First-principles data

compound  symmetry  system  functional  spread of the absorption onset energy E_onset between polarisations [eV]  linear absorption coefficient at a wavelength of 589 nm [per μm]  photovoltaic efficiency limit for an absorber thickness of 500 nm [%]  electronic contribution to the relative permittivity at the independent-particle level  νd
monoclinic KGd(CO3)2  C2/c, No. 15  gap: HSE06, wavelength: 589, thickness: 500  r2SCAN+rVV10 with independent particles and HSE06's gap  0.07  0.00  0.0  2.72  63.0